Within DFT-r2SCAN, a (11-20) slab of GaAlNP [P3m1, trigonal] (film 7.0 angstroms in thickness) is found to have a surface energy γ of 0.44 J/m2.
A (010) slab of Ti-W compound TiW [Cmmm, orthorhombic] (film 9.0 angstroms in thickness) was studied in r2SCAN+rVV10 (remark: doubtful: it includes the strain energy of another functional's geometry), where its surface energy γ equals 2.91 J/m2.
A (001) slab of monoclinic GaAlO3 (film 11.2 angstroms in thickness) was studied in DFT-PBE, where its surface energy γ equals 1.94 J/m2.
A (11-20) slab of barium aluminum silicide BaAlSi [P-6m2, hexagonal] (film 10.7 angstroms in thickness) was studied in SCAN (remark: doubtful: it includes the strain energy of another functional's geometry), where its surface energy γ equals 0.88 J/m2.
A (010) slab of Fe-Pt-Ni compound Fe2PtNi [C2/m, monoclinic] (film 6.7 angstroms in thickness) was studied in DFT-PBE, where its surface energy γ equals 2.03 J/m2.
Within DFT-PBE, a (11-20) slab of ordered Mg0.5Zn0.5O [R3m, rhombohedral] (film 9.8 angstroms in thickness) is found to have a surface energy γ of 1.09 J/m2.
A (100) slab of gallium aluminum phosphide Ga2AlP3 [I-4m2, tetragonal] (film 7.7 angstroms in thickness) was studied in PBEsol+D3(BJ) (remark: doubtful: it includes the strain energy of another functional's geometry), where its surface energy γ equals 1.19 J/m2.
A (110) slab of Pb6S3SeTe2 [P2/m, monoclinic] (film 11.5 angstroms in thickness) was studied in DFT-r2SCAN (remark: doubtful: it includes the strain energy of another functional's geometry), where its surface energy γ equals 0.34 J/m2.